DFT results

| crystal | symmetry | case | theory | remark | result |
|---|---|---|---|---|---|
| inverse spinel Mg2TiO4 | Imma | neutral O vacancy (next to 3 Mg and 1 Ti), 28-atom cell | SCAN | doubtful: the moment doesn't fit the electron count, so bands are partly filled on this k-mesh | net spin magnetic moment per cell 1.811 μB; max. atomic spin moment ms 0.337 μB |
| D0c Pt3Al | - | (101) surface, 6.7 Å slab | PBE | - | DOS near EF (about ±0.2 eV) 0.758 states/eV per atom |